1. β-SbO₂ (space group C2/c), (001) surface plane, 9.1-Å-thick slab: DFT-PBEsol mean nearest-neighbor separation 1.975 Å, film thickness t from the outermost nuclear positions 8.701 Å, shortest interatomic distance 1.928 Å
2. SrCa2F6 (space group P-3m1), (10-10) surface, 13.6 Å film: DFT-PBEsol mean nearest-neighbor separation 2.285 Å, film thickness t from the outermost nuclear positions 12.73 Å, shortest interatomic distance 2.081 Å
3. L10 IrV, (110) surface plane, 7.7-Å-thick slab: DFT-PBEsol mean nearest-neighbor separation 2.594 Å, film thickness t from the outermost nuclear positions 5.650 Å, shortest interatomic distance 2.579 Å
4. Na₂Se, (110) surface slab, ≈10 Å thick, Na → Li substitution at the outermost Na sites: DFT-PBE mean nearest-neighbor separation 2.738 Å, thickness between the outermost atoms 6.693 Å, distance from a substituted site to the nearest host atom in the film 2.666 Å
5. FeB (space group Cmcm), (001) surface plane, 7.4-Å-thick slab: DFT-PBEsol mean nearest-neighbor separation 1.932 Å, film thickness t from the outermost nuclear positions 5.835 Å, shortest interatomic distance 1.780 Å
6. BeZn2SSe2 (space group P3m1), (11-20) surface, 9.5 Å film: DFT (r2SCAN) mean nearest-neighbor separation 2.253 Å, film thickness t from the outermost nuclear positions 8.355 Å, shortest interatomic distance 2.070 Å
7. RuAl₂ (space group I4/mmm), (100) surface plane, 6.2-Å-thick slab: DFT (r2SCAN) mean nearest-neighbor separation 2.519 Å, film thickness t from the outermost nuclear positions 4.599 Å, shortest interatomic distance 2.471 Å
8. GeSb₂Se₂Te₂ (space group R3m), 2D sheet, 2 monolayers: rVV10 mean nearest-neighbor separation 2.913 Å, thickness between the outermost atoms 24.64 Å, avg. interlayer spacing 13.69 Å
9. wurtzite InSb (space group P63mc), (11-20) surface, 6.8 Å film: DFT (LDA) mean nearest-neighbor separation 2.788 Å, film thickness t from the outermost nuclear positions 5.068 Å, shortest interatomic distance 2.771 Å
10. TiMoAl₆ (space group C2/m), (010) surface plane, 9.5-Å-thick slab: DFT-PBE mean nearest-neighbor separation 2.666 Å, film thickness t from the outermost nuclear positions 7.739 Å, shortest interatomic distance 2.551 Å
11. CdZn₂O₃ (space group Imm2), (010) surface plane, 10.0-Å-thick slab: DFT-PBEsol mean nearest-neighbor separation 1.962 Å, film thickness t from the outermost nuclear positions 8.654 Å, shortest interatomic distance 1.859 Å
12. ordered BiOBr₀.₅Cl₀.₅ (space group Imma), 2D sheet, 2 monolayers: r2SCAN+D3(BJ) mean nearest-neighbor separation 2.584 Å, thickness between the outermost atoms 13.67 Å, avg. interlayer spacing 7.927 Å
13. cubic CsO4Cl (space group F-43m): DFT-PBE (remark: doubtful: the cell's symmetry or starting geometry may have kept it from a lower structure) mean nearest-neighbor separation 1.791 Å
14. ordered Hf₀.₅Zr₀.₅O₂ (space group Pmmn), (010) surface plane, 5.4-Å-thick slab: DFT-PBE mean nearest-neighbor separation 2.064 Å, film thickness t from the outermost nuclear positions 3.952 Å, shortest interatomic distance 2.027 Å
15. ordered Hf₀.₅Ti₀.₅SeTe (space group P2/m), 2D sheet, 2 monolayers: PBE+D3(BJ) mean nearest-neighbor separation 2.656 Å, thickness between the outermost atoms 10.03 Å, avg. interlayer spacing 6.380 Å
16. ordered Hf₀.₅Ti₀.₅Si (space group Pmn2₁), (100) surface plane, 5.5-Å-thick slab: DFT-PBEsol mean nearest-neighbor separation 2.476 Å, film thickness t from the outermost nuclear positions 3.922 Å, shortest interatomic distance 2.383 Å
17. ordered NaCl₀.₂Br₀.₈ (space group I4/mmm), (100) surface plane, 4.2-Å-thick slab: DFT-PBE mean nearest-neighbor separation 2.781 Å, film thickness t from the outermost nuclear positions 2.525 Å, shortest interatomic distance 2.670 Å
18. TaSi₂, (001) surface slab, ≈8 Å thick, Si → Ge substitution at the outermost Si sites: DFT-PBEsol mean nearest-neighbor separation 2.650 Å, thickness between the outermost atoms 6.670 Å, distance from a substituted site to the nearest host atom in the film 2.652 Å
19. AuAg3 (space group R-3m), (11-20) surface, 4.3 Å film: DFT-PBEsol mean nearest-neighbor separation 2.795 Å, film thickness t from the outermost nuclear positions 2.782 Å, shortest interatomic distance 2.767 Å
20. MnP-type NiSi (space group Pnma), (001) surface plane, 5.5-Å-thick slab: DFT-PBEsol mean nearest-neighbor separation 2.222 Å, film thickness t from the outermost nuclear positions 3.860 Å, shortest interatomic distance 2.198 Å
21. YMnAl (space group P4/nmm), (100) surface plane, 6.3-Å-thick slab: DFT-PBEsol mean nearest-neighbor separation 2.566 Å, film thickness t from the outermost nuclear positions 4.335 Å, shortest interatomic distance 2.382 Å
22. ordered Mg₀.₇₅Zn₀.₂₅Se (space group R3̄m), (112̄0) surface plane, 9.6-Å-thick slab: DFT-PBEsol mean nearest-neighbor separation 2.534 Å, film thickness t from the outermost nuclear positions 8.404 Å, shortest interatomic distance 2.392 Å
23. BaMoS₃ (space group P6₃/mmc), (101̄0) surface plane, 17.3-Å-thick slab: DFT-PBEsol mean nearest-neighbor separation 2.580 Å, film thickness t from the outermost nuclear positions 15.42 Å, shortest interatomic distance 2.412 Å
24. Ni₂Ga₃ (space group P3̄m1), (0001) surface plane, 4.9-Å-thick slab: DFT-PBE mean nearest-neighbor separation 2.502 Å, film thickness t from the outermost nuclear positions 3.423 Å, shortest interatomic distance 2.492 Å
25. C40 NbSi2 (space group P6222), (0001) surface, 10.9 Å film: DFT-PBEsol mean nearest-neighbor separation 2.573 Å, film thickness t from the outermost nuclear positions 8.834 Å, shortest interatomic distance 2.543 Å
26. OsRuB₄ (space group Pmm2), (110) surface plane, 9.7-Å-thick slab: DFT-PBEsol mean nearest-neighbor separation 1.903 Å, film thickness t from the outermost nuclear positions 8.065 Å, shortest interatomic distance 1.752 Å
27. PtPdSi2 (space group P21/m), (010) surface, 7.1 Å film: DFT-PBE mean nearest-neighbor separation 2.403 Å, film thickness t from the outermost nuclear positions 5.271 Å, shortest interatomic distance 2.363 Å
28. SiO₂ (space group C222₁), (110) surface plane, 4.3-Å-thick slab: DFT (LDA) mean nearest-neighbor separation 1.624 Å, film thickness t from the outermost nuclear positions 2.215 Å, shortest interatomic distance 1.606 Å
29. Li₃Mg₂, (110) surface slab, ≈9 Å thick, Li → Cd substitution at the outermost Li sites: DFT-PBE mean nearest-neighbor separation 2.966 Å, thickness between the outermost atoms 8.293 Å, distance from a substituted site to the nearest host atom in the film 2.977 Å
30. MgAl₂Si₂ (space group P3̄m1), (112̄0) surface plane, 8.1-Å-thick slab: DFT-PBEsol mean nearest-neighbor separation 2.540 Å, film thickness t from the outermost nuclear positions 6.504 Å, shortest interatomic distance 2.477 Å
31. MgLaAuAl (space group F4̄3m), (110) surface plane, 10.2-Å-thick slab: DFT-PBE mean nearest-neighbor separation 2.943 Å, film thickness t from the outermost nuclear positions 8.160 Å, shortest interatomic distance 2.896 Å
32. Ge3C (space group P3m1), (11-20) surface, 7.2 Å film: DFT-PBEsol mean nearest-neighbor separation 2.080 Å, film thickness t from the outermost nuclear positions 6.900 Å, shortest interatomic distance 1.909 Å